Calculated properties

DFT (r2SCAN) run on V_OH defect (one H inside an O vacancy) in amorphous InGaZnO₄, Zn–H–In bridge in charge state -1, Zn–H 1.62 Å, H–In 1.91 Å, min. H···O separation 2.45 Å (remark: a learned potential made the glass; this method's wavenumbers just missed their lab check) finished: highest harmonic wavenumber of H = 1751 cm-1, Bader charge of H = -0.41 e